When Ba3Al2Si2 [Immm] is calculated with DFT-PBE, the density is 3.93 g/cm³, the energy above competing phases is -14 meV/atom, the cohesive energy is 3.47 eV/atom and the states at Fermi level is 0.49 per eV per atom. We ran r2SCAN+rVV10 on Pt3Pb2 [P-3m1] and found that its density is 15.94 g/cm³, its cohesive energy is 5.03 eV/atom and its states at Fermi level is 0.393 per eV per atom. When Hg2PCl2 [C2/m] is calculated with DFT (r2SCAN), the density is 6.94 g/cm³, the energy above competing phases is -19 meV/atom and the cohesive energy is 1.97 eV/atom. We ran DFT (r2SCAN) on Hf10N13 [C2/m] and found that its density is 10.75 g/cm³, its cohesive energy is 7.29 eV/atom and its states at Fermi level is 0.047 per eV per atom. We ran DFT (r2SCAN) on NbGe2 [P6222] and found that its density is 8.15 g/cm³, its energy above competing phases is -33 meV/atom, its cohesive energy is 5.06 eV/atom and its states at Fermi level is 0.47 per eV per atom. Experimentally, it has a density of 8.2 g/cm³ (CrSi2 type, x-ray density). We ran DFT (r2SCAN) on Zr5Al2Si [Cmcm] and found that its density is 5.47 g/cm³, its energy above competing phases is 53 meV/atom, its cohesive energy is 5.60 eV/atom and its states at Fermi level is 0.56 per eV per atom. When ThNi2 [P6/mmm] is calculated with DFT-PBE, the density is 10.49 g/cm³, the energy above competing phases is 26 meV/atom, the cohesive energy is 5.70 eV/atom and the states at Fermi level is 1.15 per eV per atom. We ran r2SCAN+rVV10 on CsRaPt4 [F-43m] and found that its density is 14.58 g/cm³, its energy above competing phases is 55 meV/atom, its cohesive energy is 4.89 eV/atom and its states at Fermi level is 0.31 per eV per atom. When Ni12Sn3Sb2 [I4mm] is calculated with DFT (r2SCAN), the density is 9.25 g/cm³, the energy above competing phases is 24 meV/atom, the cohesive energy is 4.29 eV/atom and the states at Fermi level is 0.43 per eV per atom. When ThIr3Sn2 [P6/mmm] is calculated with r2SCAN+rVV10, the density is 14.72 g/cm³, the energy above competing phases is 183 meV/atom, the cohesive energy is 6.43 eV/atom and the states at Fermi level is 0.41 per eV per atom. We ran DFT (r2SCAN) on CsRh2Sb2 [I4/mmm] and found that its density is 6.89 g/cm³, its energy above competing phases is -72 meV/atom, its cohesive energy is 3.91 eV/atom and its states at Fermi level is 0.30 per eV per atom. We ran r2SCAN+rVV10 on ZrP2S7 [Fddd] and found that its density is 2.62 g/cm³, its energy above competing phases is -16 meV/atom and its cohesive energy is 4.20 eV/atom. When beta-diboron trioxide [Cmc2_1] is calculated with DFT (r2SCAN), the density is 3.10 g/cm³, the energy above competing phases is 11 meV/atom and the cohesive energy is 6.71 eV/atom. As measured, it has a density of 3.11 g/cm³ (B2O3-II). As measured, B2O3 (phase not stated) has a cohesive energy of 3145.7 kJ/mol (298.15 K, enthalpy of atomisation at 298 K). When TlI [Fm-3m] is calculated with DFT (r2SCAN), the density is 6.28 g/cm³, the energy above competing phases is -161 meV/atom and the cohesive energy is 2.43 eV/atom. Experiment gives TlI (Cmcm) a density of 7.056 g/cm³ and a cohesive energy of 425 kJ/mol, or 2.2 eV per atom (heats of formation). We ran r2SCAN+rVV10 on La4Lu [I4/m] and found that its density is 7.03 g/cm³, its energy above competing phases is 36 meV/atom, its cohesive energy is 4.26 eV/atom and its states at Fermi level is 1.43 per eV per atom. When β-zirconium nitride iodide is calculated with vdW-DF3-opt2, the density is 6.16 g/cm³ and the energy above competing phases is -120 meV/atom. In the lab, ZrNI (FeOCl type, Pmmn) shows a density of 5.31 g/cm³ (X-ray density, X-ray powder diffraction).